First-principles data

crystal; space group; system; method; remark; result; experimental value
tetragonal Sc₂ZnAl; P4/mmm, No. 123; +3% biaxial strain in the (110) plane; AM05; -; "density of states within about 0.2 eV of the Fermi level 0.686 states/eV per atom; mean Fermi velocity 3.391 10⁵ m/s"; -
tetragonal BaAg₂Sn₂; I4/mmm, No. 139; +1.5% biaxial strain in the (100) plane, other dimensions held; TM; -; "density of states within about 0.2 eV of the Fermi level 0.374 states/eV per atom; energy relative to the unstrained cell 4.296 meV/atom; mean in-plane stress, positive in tension 1.931 GPa"; -
rhombohedral SrMgTe₂; R3̄m, No. 166; -; r²SCAN; -; mean electron mass 0.38 m_e; -
cubic MgCd₃O₄; P4̄3m, No. 215; -; MACE-MPA-0+D3(BJ) (machine-learned potential); -; volume 15.3 Å³/atom; -
monoclinic zinc chromate(VI) (ZnCrO₄); P2/c, No. 13; -; r²SCAN; -; mean distance from the Cr site to its 6 nearest neighbours 1.849 Å; -
NbAu4; I4/m; -; PBEsol; -; "density of states within about 0.2 eV of the Fermi level 0.927 states/eV per atom; shear modulus (Hill average) 31.93 GPa; Young's modulus (Hill average) 90.73 GPa; elastic constant C11 223.5 GPa; elastic constant C12 176.1 GPa; elastic constant C13 174.1 GPa"; -
rhombohedral NaLaIn₂Cl₆; R3, No. 146; -; PBEsol; -; static permittivity 14.2; -
tetragonal FeRh₂Pb; I4/mmm, No. 139; -; GAM; -; "density of states within about 0.4 eV of the Fermi level 0.844 states/eV per atom; spin polarisation near the Fermi level -63.88 %; largest spin moment on one atom 3.284 μB"; -
orthorhombic chromium disilicide (CrSi₂); Fddd, No. 70; +1% biaxial strain in the (001) plane; revM06; -; "calculated smallest direct gap 2.522 eV; energy relative to the unstrained cell 2.188 meV/atom; mean in-plane stress, positive in tension 3.276 GPa"; unstrained CrSi2 (P6222): smallest direct gap = 0.67 eV (optical absorption)
rhombohedral HgHfO₃; R3̄c, No. 167; -; r²SCAN; -; "hole mass (harmonic mean over directions) 3.449 m_e; highest zone-centre vibration of the computed cell 763.5 cm⁻¹"; -
cubic MgZn₃S₄; P4̄3m, No. 215; -; PBEsol; -; volume 20.0 Å³/atom; -
HfPt2Se6; R-3; -; HSE06+D3(BJ); -; energy of formation -0.74 eV/atom; -
tetragonal Cs₂SrMgI₂Br₄; I4/mmm, No. 139; -; PBEsol; without LO-TO splitting; top optical phonon 236 cm-1; -
In2GaAlAs4; Cm; -; r2SCAN+D3(BJ); -; calculated smallest direct gap 0.584 eV; -
MgPd2Sb; Fm-3m; -; MS2; -; volume 16.7 Å³/atom; -
rhombohedral Hf₂Cr₃Pt; R3̄m, No. 166; -; PBEsol; -; volume 14.9 Å³/atom; -